Computed values

LDA gives polar orthorhombic (Pca21) Hf₀.₅Zr₀.₅O₂ with Ti on 6.25% of the cation sites ((111)-oriented film at +1% epitaxial strain, biaxial, one Hf₁₅Zr₁₅Ti₂O₆₄ special quasirandom structure, uniform switching through the t-phase) (remark: the same calculation in r2SCAN+rVV10 missed its lab check; real films switch at far lower fields) an intrinsic E_c from the steepest slope of the path (forward) of 11.1 MV/cm and an intrinsic coercive field from the maximum slope of the switching path, backward of 15.3 MV/cm.
B2GP-PLYP-D3(BJ)//ωB97X-D3(BJ) predicts that the gas-phase dissociative electron attachment e⁻ + c-C4F7 → C4F6 (SMILES FC1(F)[C]C(F)(F)C1(F)F) + F⁻ (parent molecule: heptafluorocyclobutyl radical) (remark: not checked against measurements) has a thermochemical threshold E_th(0 K) of 1.84 eV.
r²SCAN predicts that a C atom occupying a N lattice site (C_N) in sinoite (Si₂N₂O) (charge -1, atom: O with 2 Si at 1.60 to 1.65 Å, 2.8 Å from the defect) has a ground-state q_Bader(O) of -1.65 e and a Δq_Bader(O) relative to the pristine bulk of -0.01 e.
r2SCAN with spin–orbit coupling + Boltzmann transport with a constant relaxation time gives In₄Ni₂Lu₅ (space group Pbam) (structure optimized with r2SCAN, axes chosen so that b > a > c) (remark: the same calculation in r2SCAN missed its lab check on Hall coefficients for a constant mean free path; so anisotropic that a polycrystal's value can lie far from the mean) an ordinary R_H at 295 K (H ∥ a, low-field limit, negative if electron-like) of -0.110 ×10⁻¹⁰ m³/C, an ordinary Hall coefficient R_0 at 295 K in a weak field parallel to b (negative for electron-like carriers) of 2.55 ×10⁻¹⁰ m³/C, a 295 K low-field ordinary Hall coefficient (B along c, electrons negative, holes positive) of -0.538 ×10⁻¹⁰ m³/C and an orientationally averaged weak-field ordinary Hall coefficient at 295 K of 0.635 ×10⁻¹⁰ m³/C.
r2SCAN+rVV10 gives a free-standing ZrO₂ slab (parent phase: antipolar orthorhombic Pbca, orientation: (100), cation layers: 6) (1 oxygen per 27 Å² of each face exchanged for 2 chlorine apiece, indices for lattice parameters 10.1, 5.3 and 5.1 Å) (remark: not checked against measurements) an eff. coordination no., cation layer 1 from the surface, avg. of both faces of 6.2, an eff. coordination no., cation layer 2 from the surface, avg. of both faces of 6.8 and an eff. coordination no., cation layer 3 from the surface, avg. of both faces of 6.8.
HSE06 on r2SCAN geometries predicts that an O atom (neighbours Zn at 1.85 Å (which has 3 O), Zn at 1.90 Å (4 O), Zn at 1.94 Å (4 O); 2.64 Å from the defect) at an O vacancy holding one H (charge +1; as H on metal; the missing O was bonded to 1 In, 1 Ga and 1 Zn; nearest metals Ga at 2.0 Å, Zn at 2.3 Å, In at 2.7 Å, Zn at 3.3 Å and Zn at 3.5 Å) in amorphous In-Ga-Zn oxide (In:Ga:Zn = 1:3:6) (remark: such values missed their lab check; a learned potential made the glass; includes a lasting rearrangement of the glass) has a ¹⁷O C_Q of 4.05 MHz and a quadrupolar asymmetry parameter η_Q of 0.78.
r²SCAN gives a boron–nitrogen divacancy (V_B–V_N) in BN (space group F4̄3m) (charge -2, atom: N with 3 B at 1.46 to 1.47 Å, 1.7 Å from the defect) (remark: the vacancy's electrons may be shared out unevenly) a ground-state q_Bader(N) of -2.20 e and a Δq_Bader(N) relative to the pristine bulk of -0.01 e.
PBE0-D3(BJ)//ωB97X-D3(BJ) gives the gas-phase dissociative ionization e⁻ + TMCTS → C4H15O4Si4 (SMILES C[Si]1O[SiH](C)O[SiH](C)O[SiH](C)O1) + H⁺ + 2 e⁻ (parent molecule: 2,4,6,8-tetramethylcyclotetrasiloxane) (remark: not checked against measurements) a thermochemical threshold E_th(0 K) of 17.47 eV.
DD-PBE0 predicts that an O vacancy holding one H in amorphous In-Zn oxide (In:Zn = 1:1) (remark: a learned potential made the glass; not checked against measurements; in r2SCAN it would probably ionise first at some sites) has an inter-site standard deviation of the lowest single-step barrier, metal-bound H to hydroxyl, charge +1 of 0.32 eV.
rev-vdW-DF2//r2SCAN+rVV10 gives the reaction Ru(dmbd)(CO)3 → C9H9O3Ru* + H* (by C-H scission; Ru(dmbd)(CO)3 = tricarbonyl(2,3-dimethylbutadiene)ruthenium) on model native oxide of Mo: a-MoO₃, 4.1 OH nm⁻² (in-plane cell area 1.46 nm²) (remark: not checked against measurements; one patch of a glass that a learned potential made) an energy change of reaction from isolated reactants to adsorbed products of -0.50 eV.
r2SCAN+rVV10 predicts that a surface Mo atom (bonded to H and 10 Mo, and to C and Al of the adsorbate; 0.1 Å above the adsorbate-free surface's top heavy atom) beside reacted AlEt3 (split into C4H10Al (on Mo) and C2H5 (on Mo)) on bare Mo(110) surface (0.89 nm⁻² coverage) (remark: other products may be lower) has a bond length d(Mo-H) of 2.07 angstrom, a length of the shortest molybdenum–molybdenum bond of 2.65 angstrom, a max. Mo-Mo bond distance of 3.19 angstrom, a surface–adsorbate Mo–C bond length of 2.35 angstrom and a surface–adsorbate Mo–Al bond length of 2.99 angstrom.
r2SCAN+rVV10 predicts that the reaction Si-N + NH3 → Si-NH2 + H-N of one molecule with one Si-N bond in amorphous hydrogenated silicon nitride (SiN:H) with 20 atomic percent hydrogen (simulation cell Si₄₄N₆₂H₂₆) (post-reaction configuration for one typical 1.75 Å bond, original first shell of the attacked Si: 4 N, of the leaving N: 3 Si at 116° and 125° to the bond) (remark: the glass is a bond-switching model; the attacked bond doesn't fully break) has a net Bader charge of the silicon atom under attack of 3.10 e, a Bader charge q(N) of the leaving atom of -2.01 e, a Bader charge on the N atom of the molecule of -1.50 e and a transferred-H Bader charge of 0.45 e.
LAK on r2SCAN geometries predicts that a Zn atom (bonded to 4 O; 3.85 Å from the defect) at an O vacancy (charge 0; the missing O was bonded to 1 In and 2 Ga; nearest metals In at 1.6 Å, Ga at 1.7 Å, Ga at 2.1 Å, Ga at 3.5 Å and Ga at 3.7 Å) in amorphous phase of In-Ga-Zn-O with 1:2:1 cation stoichiometry (remark: such values missed their lab check; a learned potential made the glass) has a ⁶⁷Zn C_Q of 31.4 MHz.
RPBE//r2SCAN+rVV10 gives the reaction O(g) → O(surface) on initially clean TiN(100) after adsorption of 5.6 O atoms per nm² (0.71 nm² slab cell) (remark: not checked against measurements; a rebuilt layer, which a real surface needn't reach) a mean ΔE_rxn from zero up to this coverage of -5.82 eV.
ωB97M-V//ωB97X-D3(BJ) gives the gas-phase dissociative ionization e⁻ + Co(allyl)(CO)2 → Co(allyl)(CO) + CO⁺ + 2 e⁻ (remark: not checked against measurements; the double hybrid and the other functionals disagree) a thermochemical threshold E_th(0 K) of 15.54 eV.
r2SCAN+rVV10//rev-vdW-DF2 predicts that the reaction SiCl2* → SiCl* + Cl* on Si-terminated NiSi2(111) (remark: the same calculation in rev-vdW-DF2 missed its lab check) has an E_a from the adsorbed reactant of 0.22 eV and a transition-state energy relative to the gas-phase reactant of -1.81 eV.